crystal  symmetry  functional  remark  formation energy [eV/atom]
tetragonal RuTi₃Al₄  P4/mmm  LDA  doubtful: it includes the strain energy of another functional's geometry  -0.42